When trigonal Al4In2As3P3 (space group P3m1, No. 156) is calculated with DFT-r2SCAN (remark: doubtful: it includes the strain energy of another functional's geometry), the formation energy referenced to the P3m1 phases of InAl2As3 and InAl2P3 is 15.63 meV/atom.